Computed values

According to LAK, BaCaGe2H4O8 [I-4] (remark: doubtful: it includes the strain energy of another functional's geometry) has a formation energy from the elements of -1.97 eV/atom.

At the PET-MAD-S 1.6 (machine-learned potential) level, a neutral vacant Te site (site 2 of 2) in In4Te3 [R-3m] (28-atom cell, Te-rich growth conditions) shows a ΔE_f of 1.74 eV.

At the GGA-PBE level, Al4PSbAs2 [Cm] shows an orientationally averaged effective hole mass (harmonic average) of 0.238 m_0, a G_VRH of 37.81 GPa, a Young's modulus (Voigt–Reuss–Hill average) of 94.91 GPa, a Γ-point frequency of the computational cell's topmost phonon branch of 399.9 1/cm, a formation energy referenced to the Cm phases of Al4PAs3 and Al4PSb3 of 20.80 meV atom⁻¹ and a ν_VRH of 0.255.

According to HSE06@PBE, a (11-20) film of RbSrCO3F (about 8 Å thick, with S for the outermost O) has an E_vac − E_VBM of 6.12 eV.

At the GGA-PBE level, the (11-20) surface of AuAlO2 [R-3m] (4.3 Å film) shows an E_vac − E_VBM of 4.71 eV.

According to optB86b-vdW, Al2O6ScTi [R3] has a calculated E_gap of 0.00 eV.

At the r²SCAN level, Ge2SSe [P21/m] (remark: doubtful: it includes the strain energy of another functional's geometry) shows a formation energy from the elements of -0.21 eV/atom.

At the GGA-PBE level, the half-Heusler BiCoZr(110) surface (10.9 Å thick) shows an EA of 3.84 eV.